DFT results

HfSnO4 (C2/m, no. 12) by GGA-PBEsol → V/N 14.3 Å³/atom